Computed values

[r2SCAN] Ca2Pt7GaP3 (space group I-4m2): B_0 = 165 GPa
[r2SCAN] Ti₃CrAl₂ (space group Cmmm, orthorhombic): B_0 = 139 GPa
[r2SCAN+rVV10] Ta₆ReAu (space group P4/mmm, tetragonal): B_0 = 231 GPa
[r2SCAN] thortveitite-type Ca₂As₂O₇: B_0 = 88 GPa
[r2SCAN] PtAu5 (space group C2/m): B_0 = 169 GPa
[r2SCAN] Th₂Zr₃Ge₄ (space group Pnma, orthorhombic): B_0 = 115 GPa
[r2SCAN] Au₈Ga (space group Immm, orthorhombic): B_0 = 146 GPa
[r2SCAN] ScAsO₃ (space group Pnma, orthorhombic): B_0 = 137 GPa
[r2SCAN] Bi₅Ru₂O₁₂ (space group C2/m, monoclinic): B_0 = 118 GPa
[r2SCAN] Fe₅Al₄Si (space group C2/m, monoclinic): B_0 = 100 GPa
[r2SCAN] Sc₁₂Ni₅Al (space group Immm, orthorhombic): B_0 = 80 GPa
[r2SCAN] Mn5Si (space group C2/m): B_0 = 114 GPa
[r2SCAN] MgCdZn₂Te₄ (space group I4̄2m, tetragonal): B_0 = 44 GPa
[r2SCAN] Sr₃Au₄Ga₄ (space group Immm, orthorhombic): B_0 = 63 GPa
[r2SCAN] Ca₈Y₇Bi₈AlSe₃₂ (space group Cm, monoclinic): B_0 = 38 GPa
[r2SCAN] ScZr₂Ni (space group Cmcm, orthorhombic): B_0 = 89 GPa
[r2SCAN] BiInTeO₆ (space group P321, trigonal): B_0 = 139 GPa
[r2SCAN+rVV10] Cs₆K₃AlSb₄ (space group P6₃/mmc, hexagonal): B_0 = 16 GPa
[r2SCAN] NbPt₂Cu (space group Pmmn, orthorhombic): B_0 = 242 GPa
[r2SCAN] Pb₂IrO₆ (space group Pbcn, orthorhombic): B_0 = 91 GPa
[r2SCAN] Dy₅Zn₃ (space group I4/mcm, tetragonal): B_0 = 57 GPa
[r2SCAN] ScNiGe (space group Pnma): B_0 = 133 GPa
[r2SCAN+rVV10] ε-Ag2V4O11 (space group C2/m): B_0 = 92 GPa
[r2SCAN] Hf₃Mo₂N₃ (space group I4/mmm, tetragonal): B_0 = 274 GPa